{"formula": "TiVCo2Bi2", "sg": "P-4m2", "xc": "r2SCAN+rVV10", "remark": "doubtful", "volume [Å³ per atom]": 17.7}